[DFT (LDA)] ordered Mg0.5Cd0.5Te (#156), antimony dopant on a tellurium site (next to 3 Cd and 1 Mg), site fraction 1/18 (remark: doubtful): total magnetization of the cell = 0.441 Bohr magnetons, largest atomic spin magnetic moment = 0.072 Bohr magnetons